{"compound": "Ti6MnGa2", "space_group": "#189", "method": "r²SCAN", "plasma frequency [eV]": 1.46, "v_F,rms [×10⁵ m/s]": 1.16, "ρ_0 × λ [×10⁻¹⁶ Ω m²]": 29.0, "minimum plasma energy ħω_p [eV]": 1.25, "max. plasma freq. [eV]": 1.81, "resistivity scaling figure of merit ρλ for the best axis [×10⁻¹⁶ Ω m²]": 21.2}
{"compound": "Na2CrO4·4H2O", "space_group": "#14", "method": "r²SCAN", "Cr 3d PDOS per atom integrated over occupied states": 3.9, "centre of gravity of the occupied Cr 3d states with respect to the top of the valence band [eV]": -3.10, "O 2p PDOS per atom integrated over occupied states": 4.9, "centre of gravity of the occupied O 2p states with respect to the top of the valence band [eV]": -2.12, "H 1s PDOS per atom integrated over occupied states": 0.4, "centre of gravity of the occupied H 1s states with respect to the top of the valence band [eV]": -6.05}
{"compound": "Sr4Sb2O9", "space_group": "#14", "method": "r²SCAN", "mean Bader atomic volume of strontium [Å³]": 16.3, "mean Bader atomic volume of antimony [Å³]": 9.3, "mean Bader atomic volume of oxygen [Å³]": 14.6}
{"compound": "Li2Nb4O11", "space_group": "#15", "method": "r²SCAN", "mean Bader atomic volume of lithium [Å³]": 4.0, "mean Bader atomic volume of niobium [Å³]": 8.8, "mean Bader atomic volume of oxygen [Å³]": 14.5}
{"compound": "SrSn2Se4", "space_group": "#23", "method": "r2SCAN+rVV10", "pressure derivative of the band gap [meV/GPa]": -78.6, "calculated change in band gap per unit volumetric strain [eV]": 1.93, "calculated volume deformation potential of the minimum direct band gap [eV]": 0.60, "bulk modulus −V(∂P/∂V) [GPa]": 24.6}
{"compound": "TiNb4In", "space_group": "#65", "method": "r²SCAN", "mean atomic volume [A^3/atom]": 18.2}
{"compound": "KTlMo2O8", "space_group": "#164", "method": "r²SCAN", "K-site V_zz [×10²¹ V/m²]": -2.46, "η_Q(K)": 0.00, "abs(C_Q) for K [MHz]": 3.59, "highest nuclear quadrupole resonance frequency of potassium [MHz]": 1.79, "Tl-site V_zz [×10²¹ V/m²]": -7.64, "η_Q(Tl)": 0.00}
{"compound": "La2MnC2", "space_group": "C2/m", "method": "r²SCAN", "mean Bader charge on lanthanum atoms [e]": 1.44, "mean Bader charge on manganese atoms [e]": 0.45, "mean Bader charge on carbon atoms [e]": -1.67}
{"compound": "Cs2Ac2PaSe6", "space_group": "#12", "method": "r2SCAN+rVV10", "net spin moment [μ_B/atom]": 0.09}
{"compound": "BaCoO2", "space_group": "P3121", "method": "r2SCAN+U", "pressure derivative of the band gap [meV/GPa]": -1.3, "calculated change in band gap per unit volumetric strain [eV]": 0.12, "calculated volume deformation potential of the minimum direct band gap [eV]": 0.12, "fractional change in magnetic moment per fractional change in volume": 0.14, "bulk modulus −V(∂P/∂V) [GPa]": 90.7}
{"compound": "Hf5C4N", "space_group": "#71", "method": "r²SCAN", "volume-specific absorption cross-section σ_abs/V of a small sphere in H₂O (400–700 nm) [μm²/μm³]": 14, "volume-specific absorption cross-section σ_abs/V of a small sphere in H₂O (700–1350 nm) [μm²/μm³]": 11}
{"compound": "MgMn5FeO12", "space_group": "#1", "method": "r2SCAN+U+rVV10 shifted to the HSE06 gap", "refractive index at 589 nm nearly normal to the ab plane": 2.13, "n (λ = 589 nm, E at 42° to b)": 2.59, "RI at 589 nm (vibration direction 13° from a)": 2.60}
{"compound": "SrCo4As12", "space_group": "Im-3", "method": "r²SCAN", "second-order elastic constant C11 [GPa]": 236, "second-order elastic constant C12 [GPa]": 52.4, "second-order elastic constant C44 [GPa]": 69.1}
{"compound": "SrNi4In6", "space_group": "#121", "method": "r²SCAN", "interband contribution to ε_2 at 3 eV": 17, "interband contribution to ε_2 at 5 eV": 6.4}
{"compound": "Li2TiF6", "space_group": "P42/mnm", "method": "r2SCAN shifted to the HSE06 gap", "ordinary index n_o at 589 nm (E ⊥ c)": 1.56, "refractive index at 589 nm for light polarized along c": 1.59}
{"compound": "ordered Ta0.75Nb0.25", "space_group": "#225", "method": "r²SCAN", "Re ε_r at 633 nm wavelength": -3.4, "absorptive part ε_2 of the complex permittivity for 633 nm light": 7.8}